Simulation summary

GLLB-SC gives WSSe [P-6m2] (+1% biaxial strain in the (0001) plane) an electron band mass of 0.40 m0.

PBEsol gives rhombohedral HfSnSi₄CGe₅ [No. 146] a volumetric mass density of 5.574 g/cm³, a mean nearest-neighbor separation of 2.248 Å, an a-axis lattice constant of 5.937 Å, a cell parameter along the c axis of 22.98 Å and a ⟨d⟩ from the Hf site to its 4 NNs of 2.672 Å.

r2SCAN gives Sr3MgZr4O12 [P-42m] (remark: doubtful) a directionally averaged hole effective mass (harmonic mean) of 1.182 m0.

r2SCAN gives monoclinic Au₉Zn₂ [No. 12] a ⟨d⟩ from the Au site to its 12 NNs of 2.889 Å.